Calculated properties

Formula, Symmetry, Functional, Absorption of a small sphere in water (400 to 700 nm) [μm²/μm³], Absorption of a small sphere in water (700 to 1350 nm) [μm²/μm³]
TaCo3, "I4/mmm, No. 139", r²SCAN, 7.3, 3.3